Calculated properties

According to PET-MAD-S 1.6 (machine-learned potential), TiHfCN (space group P3m1) has a K_0 of 235 GPa.
At the r²SCAN level, Ti2CO (space group R-3m) shows a min. optical phonon freq. at Γ (imag. as negative) of 236.4 cm^-1.